Formula  System  Functional  Remark  ¹⁷O NMR quadrupolar coupling parameter C_Q [MHz]
non-crystalline InGaZnO₄  O atom (bonded to 1 In, 1 Ga and 2 Zn; 2.58 Å from the defect) at an O vacancy holding two H (charge 0; as two H on metals; the missing O was bonded to 3 In and 1 Zn; nearest metals Zn at 1.9 Å, In at 2.2 Å, In at 2.2 Å, In at 2.3 Å and Zn at 3.0 Å)  HSE06 on r2SCAN geometries  such values missed their lab check; a learned potential made the glass  3.79